Computed values

Task: estimate the r²SCAN+rVV10 result for triclinic P4O7Se (P-1).
Answer: average volume per atom 15.6 Å3/atom